| Crystal | Functional | Remark | Result | experimental value |
|---|---|---|---|---|
| stannite Cu2CdSnTe4 (101) with a rhombohedral Bi4Se3 (0001) overlayer | r2SCAN+rVV10 with HSE06 band edges | this method failed a lab check: a barrier's change between two metals on one substrate | electron injection barrier 0.368 eV; hole injection barrier 0.144 eV | - |
| cubic cadmium telluride (110) with an anti-ThCr2Si2-type Gd2BiO2 (001) overlayer | r2SCAN+rVV10 with HSE06 band edges | this method failed a lab check: a barrier's change between two metals on one substrate; 4f levels left out | electron injection barrier 0.651 eV; hole injection barrier 0.640 eV | - |
| film of palladium (001) on hafnium oxide (111) (baddeleyite type) | r2SCAN+rVV10 with HSE06 band edges | - | electron injection barrier 2.40 eV | - |
| monoclinic Bi2In4S9 (101) with a fcc gold (110) overlayer, lattice match 3 | r2SCAN+rVV10 with HSE06 band edges | this method failed a lab check: a barrier's change between two metals on one substrate | electron injection barrier 0.651 eV; hole injection barrier 1.65 eV | - |
| film of antimony (0001) on rhombohedral oxyfluoride-structured yttrium oxyfluoride (0001) | r2SCAN+rVV10 with HSE06 band edges | - | electron injection barrier 3.34 eV | - |
| cubic calcium oxide (100) with a rhombohedral PdCoO2 (01-12) overlayer, lattice match 2 | r2SCAN+rVV10 with HSE06 band edges | this method failed a lab check: a barrier's change between two metals on one substrate | electron injection barrier 3.60 eV; hole injection barrier 1.72 eV | - |
| monoclinic lithium orthotantalate (001) with a fcc platinum (100) overlayer | r2SCAN+rVV10 with HSE06 band edges | this method failed a lab check: a barrier's change between two metals on one substrate | electron injection barrier 2.74 eV; hole injection barrier 3.41 eV | - |
| film of tungsten (110) on alumina (11−20) (corundum type) | r2SCAN+rVV10 with HSE06 band edges | - | electron injection barrier 2.99 eV | W on Al2O3: Schottky barrier for electrons 3.9 eV (film, STM hot-electron injection) |
| orthorhombic distrontium germanide (001) with a fcc copper (100) overlayer | r2SCAN+rVV10 with HSE06 band edges | this method failed a lab check: a barrier's change between two metals on one substrate | electron injection barrier 0.351 eV; hole injection barrier 0.433 eV | - |
| Pm-3m AuZn(100) on Pnma Tl2BeF4(001) | r2SCAN+rVV10 with HSE06 band edges | this method failed a lab check: a barrier's change between two metals on one substrate | electron injection barrier 1.62 eV; hole injection barrier 3.44 eV | - |
| cubic zinc sulfide (100) with a tetragonal TiGa3 (001) overlayer | r2SCAN+rVV10 with HSE06 band edges | this method failed a lab check: a barrier's change between two metals on one substrate | electron injection barrier 1.34 eV; hole injection barrier 2.06 eV | - |
| Pnma TiSi(110) on R-3m KBiS2(10-14) | r2SCAN+rVV10 with HSE06 band edges | this method failed a lab check: a barrier's change between two metals on one substrate | electron injection barrier -0.128 eV; hole injection barrier 1.82 eV | - |
| orthorhombic antiperovskite Ba3GeO (010) with a bcc potassium (100) overlayer | r2SCAN+rVV10 with HSE06 band edges | this method failed a lab check: a barrier's change between two metals on one substrate | electron injection barrier 0.0864 eV; hole injection barrier 0.494 eV | - |
| cubic indium phosphide (110) with a cubic BaMoO3 (110) overlayer | r2SCAN+rVV10 with HSE06 band edges | this method failed a lab check: a barrier's change between two metals on one substrate | electron injection barrier -0.0612 eV; hole injection barrier 1.44 eV | - |
| hexagonal potassium phosphide (0001) with a CaCu5-type YCo5 (0001) overlayer | r2SCAN+rVV10 with HSE06 band edges | this method failed a lab check: a barrier's change between two metals on one substrate | electron injection barrier 0.448 eV; hole injection barrier 0.425 eV | - |
| film of tantalum (110) on Sr-terminated orthorhombic perovskite-structured strontium zirconate (101) | r2SCAN+rVV10 with HSE06 band edges | - | electron injection barrier 0.634 eV | - |
| monoclinic niobium pentoxide (100) with a fcc gold (111) overlayer | r2SCAN+rVV10 with HSE06 band edges | this method failed a lab check: a barrier's change between two metals on one substrate | electron injection barrier 0.271 eV; hole injection barrier 3.84 eV | - |
| film of tungsten (110) on rock salt-structured barium oxide (001) | r2SCAN+rVV10 with HSE06 band edges | - | electron injection barrier 0.554 eV | - |
| Pm-3m ScAl3(100) on Pm-3m Ca3PN(100), fit 2 | r2SCAN+rVV10 with HSE06 band edges | this method failed a lab check: a barrier's change between two metals on one substrate | electron injection barrier 1.03 eV; hole injection barrier 0.588 eV | - |
| hexagonal BaAgSb (0001) with a C15 YNi2 (111) overlayer | r2SCAN+rVV10 with HSE06 band edges | this method failed a lab check: a barrier's change between two metals on one substrate | electron injection barrier 0.618 eV; hole injection barrier -0.264 eV | - |
| cubic cesium bromide (100) with a L12 ThRh3 (100) overlayer, lattice match 3 | r2SCAN+rVV10 with HSE06 band edges | this method failed a lab check: a barrier's change between two metals on one substrate | electron injection barrier 2.16 eV; hole injection barrier 3.41 eV | - |
| tetragonal cesium azide (112) with a δ-NbN (100) overlayer | r2SCAN+rVV10 with HSE06 band edges | this method failed a lab check: a barrier's change between two metals on one substrate | electron injection barrier 1.14 eV; hole injection barrier 4.27 eV | - |
| cubic potassium oxide (111) with a fcc copper (111) overlayer | r2SCAN+rVV10 with HSE06 band edges | this method failed a lab check: a barrier's change between two metals on one substrate | electron injection barrier 2.57 eV; hole injection barrier 0.647 eV | - |
| tetragonal zinc tin phosphide (110) with a hexagonal technetium (0001) overlayer, lattice match 2 | r2SCAN+rVV10 with HSE06 band edges | this method failed a lab check: a barrier's change between two metals on one substrate | electron injection barrier 0.667 eV; hole injection barrier 1.05 eV | - |